First-principles data

Calculations on the noncentrosymmetric orthorhombic Pca2₁ polymorph of ZrO₂ ((111) growth plane, 0% biaxial strain) with r2SCAN+rVV10 yield a mean Bader net atomic charge on zirconium of 2.69 e and a mean Bader net atomic charge on oxygen of -1.35 e.